Simulation summary

DD-RSH-CAM+SOC run on Y6MoO12 (space group R-3), +4.5% shear strain between [11-20] and [1-100] finished: computed lowest direct bandgap = 4.832 eV
HSE06 hybrid DFT run on HfZr2GeO8 (space group P2/m), in the HfTi2GeO8 lattice finished: computed lowest direct bandgap = 4.676 eV
DFT-LDA run on ordered Ga0.4Sc0.4Al0.2N (space group R3m) finished: computed lowest direct bandgap = 1.280 eV
RS-DDH run on NaNbF6 (space group Fm-3m) finished: computed lowest direct bandgap = 11.24 eV